1. Ta2Nb2AsP3 (Pmm2): MGGAC calculated band gap 0.0 eV
2. orthorhombic Sr3Fe2O5 (Immm), at 4 GPa: vdW-DF-C09 calculated band gap 0.0 eV
3. hexagonal MoN2 (P-6m2), +0.75% (0001) biaxial strain: M11 calculated band gap 5.1 eV
4. Zr4Nb4AlGa3 (Amm2): r2SCAN meta-GGA calculated band gap 0.0 eV
5. cubic K2AgRhF6 (Fm-3m): MN15-L calculated band gap 2.4 eV
6. cubic ordered Sn0.5Ge2.5N4 (F-43m), +1.6% (001) biaxial strain: r2SCAN meta-GGA calculated band gap 2.0 eV
7. cubic In2Ge2Te7 (Fd-3m): HSE06 hybrid DFT calculated band gap 0.0 eV
8. orthorhombic InAlAsSb (P222_1): HSEsol calculated band gap 0.9 eV
9. tetragonal MgZr2Pd3 (P4/mmm): DFT (PBEsol) calculated band gap 0.0 eV
10. RbK3Na2As2 (P3m1): HSE06 hybrid DFT calculated band gap 0.7 eV
11. rutile-type ZrO2 (P4_2/mnm): HSE06 hybrid DFT calculated band gap 5.2 eV [measured: ZrO2 (phase not stated): band gap = 5.8 eV (indirect)]
12. tetragonal Mo4N3 (I4/mmm), constrained to the Nb4N3 lattice: GAM calculated band gap 0.0 eV
13. In3AlP3Sb (R3m): HSE06 hybrid DFT calculated band gap 1.0 eV
14. monoclinic BaSrBi2S5 (Cm), strained +3.6% in shear between [100] and [010]: AM05 calculated band gap 1.4 eV
15. monoclinic KRbLaAsSe4 (P2/m): DFT (PBEsol) calculated band gap 1.2 eV
16. monoclinic W3Si5Ge (C2): SG4 calculated band gap 0.0 eV